CrPS3Se in C2/m, No. 12, at 600 K / r2SCAN+rVV10 / median mean free path of heat-carrying phonons 36 nm / median group velocity vg of the heat carriers 2.7 km/s / median phonon lifetime (heat-carrying modes) 12 ps
Br4I2PdRb2 in I4/mmm, No. 139 / r2SCAN+rVV10 / rubidium phonon band centre 50 1/cm / palladium phonon band centre 159 1/cm / iodine phonon band centre 69 1/cm / bromine phonon band centre 103 1/cm
K2TcI6 in P21/c / r2SCAN+rVV10 and HSE06 / total (electronic + ionic) dielectric constant 7.2
samarium calcium oxyborate in Cm, No. 8 / r²SCAN (remark: 4f levels left out) / ferroelectric switching barrier (upper bound) 168 meV per atom / polar double-well depth (upper bound) 151 meV per atom / intrinsic coercive field Ec (upper bound) 182 MV/cm / energy difference ΔE (non-polar reference minus polar structure) 151 meV per atom
SrBiO3 in R3, at 300 K / r²SCAN / a-axis lattice thermal conductivity 2.6 W/mK / lattice contribution to the b-axis thermal conductivity 2.6 W/mK / phonon thermal conductivity parallel to c 2.1 W/mK
protoenstatite (magnesium metasilicate), at 300 K / r²SCAN / cubic force at classical thermal amplitudes (% of harmonic) 13 / percentage contribution of four-phonon processes to the scattering of heat-carrying phonons 8 / percentage of κ_lat carried by phonon coherences 16
F6PdZn in R-3, No. 148 / r²SCAN / electron Fröhlich parameter αe 4.33 / electron polaron stabilization energy 216 meV / hole polaron coupling constant (Froehlich alpha) 4.01 / E_bind of the hole polaron 199 meV / effective mass of the hole polaron 9.3 m_0 / mean polar LO phonon energy 47 meV
CuO6Y3 in P-1, No. 2, electron transport / r2SCAN + spin-orbit coupling (remark: The undoped crystal's own electrons and holes change the coefficient by 10 μV/K or more up to 10¹⁹ per cm³ at 900 K, and the second set's often at heavier doping and lower temperature too. Those values hang on the gap, and on giving electrons and holes the same relaxation time. r2SCAN usually makes a gap too narrow. HSE06 gives these bands a gap of 2.26 eV) / peak τ-scaled power factor σS²/τ at room temperature 8.4 ×10¹⁰ W/(m K² s) / peak τ-scaled power factor σS²/τ at 600 K 17 ×10¹⁰ W/(m K² s) / peak τ-scaled power factor σS²/τ at 900 K 20 ×10¹⁰ W/(m K² s)
As2FeO in Pmc21, No. 26 / r2SCAN+rVV10 and PBEsol+U / clamped-ion dielectric permittivity ε(∞) 9.77 / ε0 − ε∞ 2.38 / index of refraction (n) 3.12 / Δn 0.600 / optical reflectivity at photon energies below Eg 0.265 / αe 13.6 Å³ per formula unit
AlBa3N3 in P63/m, No. 176, at 300 K / r²SCAN / 50% quantile of the κL-weighted phonon frequency distribution 34 1/cm / 90% quantile of the κL-weighted phonon frequency distribution 185 1/cm
NdTeF in P4/nmm / r²SCAN / r.m.s. amplitude of thermal vibration of Nd along the c-axis at T = 298 K 0.091 Å / rms vibrational amplitude of neodymium in a direction perpendicular to c at 298 K 0.078 Å / r.m.s. amplitude of thermal vibration of Te along the c-axis at T = 298 K 0.093 Å / rms vibrational amplitude of tellurium in a direction perpendicular to c at 298 K 0.080 Å / r.m.s. amplitude of thermal vibration of F along the c-axis at T = 298 K 0.095 Å / rms vibrational amplitude of fluorine in a direction perpendicular to c at 298 K 0.113 Å
O6Sb2U in C2/m, No. 12 / r2SCAN+rVV10 / computed energy gap 1.42 eV
AgCd2GaS2Se2 in Cm, No. 8 / r²SCAN / electron-phonon contribution to the band gap temperature coefficient at room temperature (fixed lattice) -0.20 meV/K / electron-phonon zero-point renormalization of the band gap (fixed lattice) -65 meV / fixed-lattice el-ph ΔEg(300 K) including ZPR -103 meV
F7VY in P21/c, No. 14 / r2SCAN+U / constant-volume specific heat (Cv, 298 K) 0.678 J g⁻¹ K⁻¹
4H-silicon carbide, mobile holes (h⁺) / r2SCAN + spin-orbit coupling / thermoelectric power (TEP) at 900 K with doping of 1e+19 per cubic centimetre 546 μV/K / thermoelectric power (TEP) at 900 K with doping of 1e+20 per cubic centimetre 349 μV/K / thermoelectric power (TEP) at 900 K with doping of 1e+21 per cubic centimetre 160 μV/K
digallium tritelluride in Imm2, No. 44 / r2SCAN+rVV10 and r2SCAN (remark: signs depend on the cell's orientation) / piezoelectric charge constant (d15) 5.8 pC/N / piezoelectric charge constant (d24) 7.2 pC/N / piezoelectric charge constant (d31) 1.0 pC/N / piezoelectric charge constant (d32) 1.8 pC/N / piezoelectric charge constant (d33) 1.9 pC/N